DFT results

We ran r²SCAN-D4//ωB97X-D3(BJ) on the production of SH⁻ plus Ti(SH)₂ by dissociative attachment of a free electron to vapor-phase Ti(SH)₃ (remark: not checked against measurements) and found that its thermochemical threshold at 0 K is 1.30 eV.

We ran ωB97M-V//ωB97X-D3(BJ) on the gas-phase DEA reaction ZnHF + e⁻ → ZnH⁻ + F (remark: not checked against measurements) and found that its thermochemical threshold at 0 K is 4.65 eV.

When the gas-phase dissociative ionization e⁻ + GeH3(tBu) → GeH2(tBu)⁺ + H + 2 e⁻ is calculated with CCSD(T)//ωB97X-D3(BJ) (remark: not checked against measurements), the thermochemical threshold at 0 K is 10.65 eV.

We ran CCSD(T)//ωB97X-D3(BJ) on the gas-phase dissociative ionization e⁻ + Y(vinyl)Cl2 → Y(vinyl)Cl + Cl⁺ + 2 e⁻ (remark: not checked against measurements) and found that its thermochemical threshold at 0 K is 18.26 eV.

We ran PBE0-D3(BJ)//ωB97X-D3(BJ) on the gas-phase dissociative ionization e⁻ + AsH2(tBu) → AsH2⁺ + tBu + 2 e⁻ (remark: not checked against measurements) and found that its thermochemical threshold at 0 K is 11.77 eV.

When the gas-phase ion-pair formation e⁻ + NEtMe2 → NEtMe⁺ (rearranged) + CH3⁻ + e⁻ (parent molecule: ethyldimethylamine) is calculated with CCSD(T)//ωB97X-D3(BJ) (remark: not checked against measurements), the thermochemical threshold at 0 K is 8.43 eV.

We ran B2GP-PLYP-D3(BJ)//ωB97X-D3(BJ) on the gas-phase dissociative ionization e⁻ + Zn(OH)(dmap) → Zn(OH)⁺ + dmap + 2 e⁻ (dmap: 1-dimethylamino-2-propoxo) (remark: not checked against measurements) and found that its thermochemical threshold at 0 K is 13.04 eV.

When the ionizing electron–Co(CO)₂(NO)(OH₂) collision producing Co(CO)₂(NO) + H₂O⁺ + 2e in the gas phase is calculated with PBE0-D3(BJ)//ωB97X-D3(BJ) (remark: not checked against measurements), the thermochemical threshold at 0 K is 12.93 eV.

We ran ωB97M-V//ωB97X-D3(BJ) on the gas-phase DEA reaction CoOCl + e⁻ → CoCl⁻ + O (remark: not checked against measurements; unsure, as CCSD(T) disagrees) and found that its thermochemical threshold at 0 K is 2.50 eV.

When the gas-phase dissociative ionization e⁻ + Ni(NMe2)2 → Ni(NMe2)⁺ + NMe2 + 2 e⁻ is calculated with ωB97M-V//ωB97X-D3(BJ) (remark: not checked against measurements; a ground state's spin is unsure), the thermochemical threshold at 0 K is 9.50 eV.

We ran PBE0-D3(BJ)//ωB97X-D3(BJ) on the gas-phase ion-pair formation e⁻ + IrCp(C2H4)(CO) → IrCp(CO)⁻ + C2H4⁺ + e⁻ (remark: not checked against measurements) and found that its thermochemical threshold at 0 K is 11.36 eV.

We ran PBE0-D3(BJ)//ωB97X-D3(BJ) on the gas-phase ion-pair formation e⁻ + GeH3(iPr) → GeH2(iPr)⁺ + H⁻ + e⁻ (remark: not checked against measurements) and found that its thermochemical threshold at 0 K is 9.92 eV.